formula & space group & method & result \\
\hline
InGaO3 & R32 & GGA-PBE & E$_{form}$ -1.62 eV atom⁻¹ \\
KCdCl3 & Pm-3m & GGA-PBEsol & frequency of the highest optical mode at Γ in the computed cell 307.1 cm-1 \\